CdMgSe2 (space group P-4m2, #115) by HSEsol (remark: doubtful: it includes the strain energy of another functional's geometry) => enthalpy of mixing ΔH_mix from the F-43m end members MgSe and CdSe 0.659 meV per atom